crystal	system	theory	remark	result
W(110) surface covered by half a monolayer of oxygen on triply coordinated sites in a (2×1) pattern	reaction Ru(tmm)(CO)3 → Ru(tmm)(CO)2* + CO* (Ru(tmm)(CO)3 = tricarbonyl(trimethylenemethane)ruthenium) at a full inhibitor layer of aniline (bound by aniline → C6H6N* + ½ H2; 3.5 per nm²), cell footprint 1.70 nm², gas pressure set to 10 Pa	transition-state theory on optB88-vdW//r2SCAN+rVV10	not checked against measurements; from a constrained structure, not a true saddle; with estimated vibrations	Arrhenius activation energy for reaction from the adsorbed state (250 °C) 3.77 eV; log10 of the rate constant from the adsorbed state in s⁻¹ at 250 °C -25.3; log10 of the reaction probability at 250 °C -38.7
pristine (100) surface of TiN	reaction [C4H7O]* + HfCl4 → Cl* + [C4H7O]HfCl3* at a full inhibitor layer of butanal (bound by butanal → C4H7O* + ½ H2; 5.6 per nm²), less one molecule per cell,, cell footprint 1.78 nm², gas pressure set to 10 Pa	transition-state theory on optB88-vdW//r2SCAN+rVV10	not checked against measurements; from a constrained structure, not a true saddle; the rate leaves out the wait in a deeper state, so may be far too fast; the top may be a constrained point on the way into the layer; the top of the way in, as none of the reaction's own was located; with estimated vibrations	Arrhenius activation energy for reaction from the adsorbed state (250 °C) 0.15 eV; log10 of the reaction probability at 250 °C -2.2
amorphous SiO2 with 4.1 OH per nm²	reaction O-H* + GaMe3 → O-GaMe2* + CH4 (GaMe3 = trimethylgallium) at a full inhibitor layer of (dimethylamino)trimethylsilane (bound by SiMe3(NMe2) + H* → SiC3H9* + C2H7N; 2.8 per nm²), 1.45 nm² cell, gas at 10 Pa	transition-state theory on r2SCAN+rVV10	not checked against measurements; one patch of a glass that a learned potential made; the slab has a lower form; with estimated vibrations	Arrhenius activation energy for reaction from the adsorbed state (250 °C) 1.40 eV; log10 of the first-order pre-exponential factor for reaction of the adsorbed species in s⁻¹ at 250 °C 9.0; log10 of the rate constant from the adsorbed state in s⁻¹ at 250 °C -4.5; log10 of the reverse rate constant in s⁻¹ at 250 °C -6.5; log10 of the reaction probability at 250 °C -16.7
(0001) surface of β-Si3N4 bearing 6.0 chlorine atoms and 6.0 NH groups per square nanometer	reaction N-H* + RuCp2 → N-Ru(C5H5)* + CpH (RuCp2 = bis(cyclopentadienyl)ruthenium), cell footprint 1.50 nm², gas pressure set to 10 Pa	transition-state theory on HSE06-D3(BJ)//r2SCAN+rVV10	r2SCAN+rVV10 missed its lab check on sticking probabilities; a higher saddle may lie on the way	Arrhenius activation energy for reaction from the adsorbed state (250 °C) 4.88 eV; log10 of the rate constant from the adsorbed state in s⁻¹ at 250 °C -34.3; log10 of the reaction probability at 250 °C -46.6
clean Cu(111) surface	reaction [C2H3O2]* + Ru(EtCp)(dmpd) → dmpd* + [C2H3O2]Ru(EtCp)* (Ru(EtCp)(dmpd) = (2,4-dimethylpentadienyl)(ethylcyclopentadienyl)ruthenium) at a full inhibitor layer of acetic acid (bound by AcOH → C2H3O2* + ½ H2; 6.7 per nm²), cell footprint 1.48 nm², gas pressure set to 10 Pa	transition-state theory on r2SCAN+rVV10	not checked against measurements; a surface atom is drawn up, over an unknown barrier; from a constrained structure, not a true saddle; with estimated vibrations	Arrhenius activation energy for reaction from the adsorbed state (250 °C) 4.35 eV; log10 of the first-order pre-exponential factor for reaction of the adsorbed species in s⁻¹ at 250 °C 14.1; log10 of the rate constant from the adsorbed state in s⁻¹ at 250 °C -27.8; log10 of the reaction probability at 250 °C -43.5
amorphous HfO2 with 6.7 OH per 100 Å² of surface	reaction O-H* + ZrCl4 → O-ZrCl3* + HCl at a full inhibitor layer of butanethiol (bound by BuSH + OH* → C4H9S* + H2O; 3.3 per nm²), less one molecule per cell,, cell footprint 1.19 nm², gas pressure set to 10 Pa	transition-state theory on rev-vdW-DF2//r2SCAN+rVV10	not checked against measurements; an unconfirmed saddle; one patch of a glass that a learned potential made; with estimated vibrations	Arrhenius activation energy for reaction from the adsorbed state (250 °C) 0.90 eV; log10 of the rate constant from the adsorbed state in s⁻¹ at 250 °C 4.5; log10 of the reverse rate constant in s⁻¹ at 250 °C 12.6; log10 of the reaction probability at 250 °C -0.5
clean Ru(0001) surface	reaction Ru(tmm)(CO)3 → Ru(tmm)(CO)2* + CO* (Ru(tmm)(CO)3 = tricarbonyl(trimethylenemethane)ruthenium) at a full inhibitor layer of 1-octanethiol (bound by OctSH → C8H17S* + ½ H2; 5.7 per nm²), cell footprint 1.57 nm², gas pressure set to 10 Pa	transition-state theory on optB88-vdW//r2SCAN+rVV10	not checked against measurements; a higher saddle may lie on the way; an unconfirmed saddle; the inhibitors move aside, over an unknown barrier; with estimated vibrations	Arrhenius activation energy for reaction from the adsorbed state (250 °C) 2.86 eV; log10 of the rate constant from the adsorbed state in s⁻¹ at 250 °C -15.1; log10 of the reverse rate constant in s⁻¹ at 250 °C 9.5; log10(r_fwd / s⁻¹) per site at 250 °C, reverse reaction neglected -25.5
amorphous Al2O3 with 7.2 OH per 100 Å² of surface	reaction [C2H5S2]* + MoCl5 → Cl* + [C2H5S2]MoCl4 at a full inhibitor layer of 1,2-ethanedithiol (bound by ethanedithiol + OH* → C2H5S2* + H2O; 2.7 per nm²), cell footprint 1.11 nm², gas pressure set to 10 Pa	transition-state theory on rev-vdW-DF2//r2SCAN+rVV10	not checked against measurements; an unconfirmed saddle; one patch of a glass that a learned potential made; the slab has a lower form; with estimated vibrations	Arrhenius activation energy for reaction from the adsorbed state (400 °C) 0.29 eV; log10 of the rate constant from the adsorbed state in s⁻¹ at 400 °C 11.0; log10 of the reverse rate constant in s⁻¹ at 400 °C 8.5; log10 of the reaction probability at 400 °C 0.0
Si0.5Ge0.5(100)-(2×1), with one Cl on each dimer atom	reaction Cl* + PH2(tBu) → PH(tBu)* + HCl (PH2(tBu) = (tert-butyl)phosphine), 1.22 nm² cell, gas at 10 Pa	transition-state theory on HSE06-D3(BJ)//r2SCAN+rVV10	r2SCAN+rVV10 missed its lab check on sticking probabilities; a lower, reacted state exists; one random arrangement of the alloy	Arrhenius activation energy for reaction from the adsorbed state (250 °C) 0.72 eV; log10 of the rate constant from the adsorbed state in s⁻¹ at 250 °C 6.5; log10 of the reverse rate constant in s⁻¹ at 250 °C 12.8; log10 of the reaction probability at 250 °C -7.9
H-capped silicon (100)-(2×1) surface, one H on each atom of the dimers	reaction C4H10O3P* + H2O → BuPO3H2 + OH* at a full inhibitor layer of butylphosphonic acid (bound by BuPO3H2 + H* → PC4H10O3* + H2; 5.1 per nm²), cell footprint 1.18 nm², gas pressure set to 10 Pa	transition-state theory on optB88-vdW//r2SCAN+rVV10	r2SCAN+rVV10 missed its lab check on layers' densities and losses	Arrhenius activation energy for reaction from the adsorbed state (250 °C) 0.92 eV; log10 of the rate constant from the adsorbed state in s⁻¹ at 250 °C 3.1; log10 of the reverse rate constant in s⁻¹ at 250 °C 0.4; Arrhenius desorption energy E_des of the gaseous product, T = 250 °C 1.39 eV; log10 k_des (k_des in s⁻¹) for the gaseous product at 250 °C 7.4; log10 of the reaction probability at 250 °C -9.9
disordered RuO2 adlayer on Ru(0001) with surface OH coverage of 3.8 per nm² (model of native RuOx on Ru)	reaction C6H6N* + H2O → aniline + OH* at a full inhibitor layer of aniline (bound by aniline + OH* → C6H6N* + H2O; 3.8 per nm²), cell footprint 1.57 nm², gas pressure set to 10 Pa	transition-state theory on r2SCAN+rVV10	this method missed its lab check on layers' densities and losses; a higher saddle may lie on the way; its electronic state is in doubt; one patch of a glass that a learned potential made	Arrhenius activation energy for reaction from the adsorbed state (250 °C) 1.09 eV; log10 of the first-order pre-exponential factor for reaction of the adsorbed species in s⁻¹ at 250 °C 12.5; log10 of the rate constant from the adsorbed state in s⁻¹ at 250 °C 1.9
hydroxylated wurtzite ZnO(0001) (5.6 bridging OH/nm²)	reaction MoCl5 → MoCl4* + Cl* at a full inhibitor layer of aniline (bound by aniline + OH* → C6H6N* + H2O; 4.9 per nm²), less one molecule per cell,, cell footprint 1.44 nm², gas pressure set to 10 Pa	transition-state theory on HSE06-D3(BJ)//r2SCAN+rVV10	not checked against measurements; from a constrained structure, not a true saddle; its electronic state is in doubt; the adsorbed precursor is ionized, so this holds only at about one per cell; the inhibitors move aside, over an unknown barrier; the polar slab has an unscreened field; the top may be a constrained point on the way into the layer; the top of the way in, as none of the reaction's own was located; with estimated vibrations	Arrhenius activation energy for reaction from the adsorbed state (400 °C) 0.03 eV; log10 of the rate constant from the adsorbed state in s⁻¹ at 400 °C 11.9; log10(r_fwd / s⁻¹) per site at 400 °C, reverse reaction neglected 4.1
hydroxylated hexagonal La2O3(0001), with 10.0 OH per nm²	reaction [C6H5N]H* + Hf(NMe2)4 → [C6H5N]Hf(NMe2)3* + HNMe2 (Hf(NMe2)4 = tetrakis(dimethylamido)hafnium) at a full inhibitor layer of aniline (bound by aniline + OH* → C6H6N* + H2O; 3.3 per nm²), 1.20 nm² cell, gas at 10 Pa	transition-state theory on rev-vdW-DF2//r2SCAN+rVV10	not checked against measurements; a higher saddle may lie on the way; an unconfirmed saddle; other bonds change too; the slab has a lower form; the surface has many forms, and lower ones may exist; the true top may be higher; with estimated vibrations	Arrhenius activation energy for reaction from the adsorbed state (250 °C) 1.60 eV; log10 of the rate constant from the adsorbed state in s⁻¹ at 250 °C -5.0; log10 of the reaction probability at 250 °C -22.1